First-principles data

## (0001) surface of α-quartz SiO₂ bearing 9.7 geminal silanols per nm², with 0.7 HF per nm² added, recoil ejection of SiF(OH) from the surface, recoil group: whole SiF(OH), direction: outward normal, Si-O bonds to surface: 2, depth of group's Si below highest atom: 3.17 Å, cell: 1.44 nm², temperature: 0 K
r2SCAN molecular dynamics results
remark: not checked against measurements; may be off, as the trajectory didn't conserve energy well
outward kinetic energy left to the SiFO(OH) once it has escaped (estimated after a recoil of 18.82 eV): 0.58 eV